Simulation summary

ZnInGaO4 (R3m), Fe on In's site, ordered model, charge +1, 4 unpaired electrons | DFT-r2SCAN | separation between iron and its 6th closest neighboring oxygen atom: 2.18 Å | Fe–O stretching force constant for the 6th nearest O atom: -0.4 eV/Å²